When a sheet of Sc2SeTe2 (-2.4% uniaxial strain in its plane, at right angles to a shortest lattice vector) is calculated with GGA-PBE (remark: doubtful), the electron affinity is 4.72 eV.
We ran GGA-PBE on a 2D sheet of WMo₂S₄TeSe (+3% equibiaxial in-plane strain) (remark: doubtful) and found that its electron affinity is 4.04 eV.
We ran revTPSS on a 2D sheet of GeSb₂Se₄ (remark: doubtful) and found that its electron affinity is 4.70 eV.
When a 2D sheet of ordered AlTe₀.₅Se₀.₅ is calculated with LDA, the electron affinity is 3.85 eV.